## triclinic HfZrTi₂S₈ in #2
PBE0 results
remark: doubtful: it includes the strain energy of another functional's geometry
energy of mixing from ZrTiS4 and HfTiS4 in the C2/m structure: 0.536 meV/atom